low-density amorphous structure of InGaZnO4 at 5.24 grams per cubic centimetre, O atom (neighbours Zn at 1.84 Å (which has 3 O), Ga at 1.86 Å (4 O), Zn at 1.90 Å (4 O); 3.05 Å from the defect) at an O vacancy (charge +2; the missing O was bonded to 2 Ga and 1 Zn; nearest metals Zn at 2.8 Å, Ga at 3.0 Å, Ga at 3.1 Å, Ga at 3.1 Å and Zn at 3.1 Å)
functional: r2SCAN with half a core hole
remark: such values missed their lab check; a learned potential made the glass; includes a lasting rearrangement of the glass
O K-edge absorption onset shift relative to the same atom without the defect: -0.02 eV
change in oxygen K-edge X-ray absorption centroid energy from that of the same atom without the defect: 0.04 eV